DFT results

At the PET-OMat-S (machine-learned potential) level, Mg2FeCu7In2 (Cmm2) (near configuration) shows a defect–defect interaction energy (negative if attractive) of -0.331 eV. At the DFT (r2SCAN) level, Cd incorporated on the Ge sublattice in α-quartz GeO2 (P3_121) (substituted fraction x = 1/9) shows a substitution energy of 6.68 eV. According to AM05, a neutral Pd vacancy (6-fold site) in Ca2Pd3Sb2 (C2/m) (28-atom simulation cell, with respect to the elemental phases) (remark: doubtful: it includes the strain energy of another functional's geometry) has a formation energy E_f of 1.30 eV. According to HISS, the (100) surface of Ti2RuCoSi2 (Pmn21) (7.6 Å film) (remark: doubtful: it includes the strain energy of another functional's geometry) has a surface energy γ of 2.84 J m-2. According to DFT-PBEsol, a neutral S-on-Au antisite in V4AuC2S (P-6m2) (32-atom cell, from the pure elements) has a formation energy E_f of -0.36 eV. At the SevenNet-l3i5 (machine-learned potential) level, Y6BS5 (C2/m) shows an incompressibility of 88 GPa. According to PET-MAD-S 1.6 (machine-learned potential), a neutral N vacancy (site 2 of 3) in Hf4Zr2C3N3 (Pmm2) (24-atom simulation cell, with respect to the elemental phases) has a formation energy E_f of 3.63 eV. According to DFT-PBEsol, Sb substituting for S (next to 1 Hg and 3 Zn) in Cd2HgZn3S6 (P3m1) (1 in 18) has a substitution energy of 2.40 eV. In the lab, NiTiO3 (R-3) shows an ordered moment of 2.2 μB (trigonal, for Ni, 4.2 K). At the rVV10+U level, ilmenite NiTiO3 (R-3) (remark: not the ground state) shows a largest on-site spin moment of 1.806 μ_B. According to DFT-PBEsol, Ta3Rh (Pm-3n) has a DOS within ~0.4 eV of EF of 0.666 states/eV per atom. At the r2SCAN+rVV10 level, a neutral B vacancy (site 1 of 3) in Al2B5N7 (Cm) (42-atom simulation cell, with respect to the elemental phases) (remark: doubtful: it includes the strain energy of another functional's geometry) shows a formation energy E_f of 7.47 eV. At the DFT (r2SCAN) level, P incorporated on the O sublattice (site 4 of 5) in LiHFeAsO5 (P-1) (substituted fraction x = 1/20) (remark: not the ground state) shows a lattice constant a of 5.316 Å, a unit-cell edge length b of 5.511 Å, a c lattice constant of 7.509 Å and a relative change in volume per atom of 3.096 %. At the CAM-B3LYP level, Al incorporated on the In sublattice in ordered In0.5Ga0.5P0.25As0.75 (Amm2) (substituted fraction x = 1/8) shows a computed widest band gap in the vicinity of the Fermi level of 3.257 eV and a computed electronic gap between occupied and empty levels of 3.257 eV. According to SCAN+rVV10, Ca2AsH(100) (P4/nmm) (film thickness 4.4 Å) has an ionization potential (IP) of 3.76 eV. According to DFT (r2SCAN), Cs2CuBrCl6 (I4/mmm) has a conduction-band effective mass of 0.41 m_0. At the optB88-vdW level, a film, in (001) orientation, of CaSn2Te3 (approximately 13 Å thick, {110} in cubic notation, with sulfur replacing the outermost tellurium) shows a computed lowest direct bandgap of 0.832 eV. At the DFT (r2SCAN) level, a neutral Si vacancy (site 2 of 7) in SnGe4Si7 (P3m1) (36-atom simulation cell) shows an average displacement of first-nearest-neighbor atoms away from the defect site of -0.493 Å and a maximum atomic displacement in the host lattice of 2.218 Å. According to SevenNet-0 (machine-learned potential), Ti2Pd2GaSb (I-42d) (remark: without LO-TO splitting) has an ω_max(Γ) of 224 cm⁻¹. At the HSE12s level, the (110) surface of YSc2Ni3 (P4/mmm) (4.5 Å film) (remark: doubtful: it includes the strain energy of another functional's geometry) shows a surface energy γ of 1.13 J m-2. At the HSE12 level, Y2ScAlO6(010) (P2_1/c) (film thickness 5.5 Å) shows a conduction band minimum below the vacuum level of 2.01 eV. According to DFT (LDA), the (101) surface of SrBe2N2 (I4/mcm) (8.9 Å film) has a conduction band minimum below the vacuum level of 2.40 eV. According to DFT (r2SCAN), neutral Sb on the Ga site (next to 4 P) in ordered In0.4Ga0.6P0.6Sb0.4 (Cm) (30-atom simulation cell) has an average displacement of first-nearest-neighbor atoms away from the defect site of 0.214 Å and a maximum atomic displacement in the host lattice of 0.325 Å. According to DFT-PBEsol, a neutral Ni vacancy (8-fold site) in LaNi3Cu (Imma) (30-atom simulation cell, with respect to the elemental phases) has a formation energy E_f of 0.78 eV. At the SevenNet-0 (machine-learned potential) level, HfNb2Al4 (I4/mmm) shows a mean atomic volume of 17.7 Å3/atom.